{"formula": "monoclinic HfO2", "case": "W–H defect pair (W_Hf–H_i), charge +1, spin 1, about C1 symmetry, nucleus: Hf with 7 O at 2.04 to 2.25 Å, 3.36 Å from the atom with the most spin, the lower in isotropic coupling's size of 2 such", "xc": "DD-PBE0 on HSE06 geometries", "remark": "hardly checked against measurements for such a metal; the isotropic part lacks core polarization", "isotropic ¹⁷⁷Hf hyperfine coupling a [MHz]": 6.80, "axial ¹⁷⁷Hf hyperfine coupling b (A∥ = a + 2b) [MHz]": 0.27}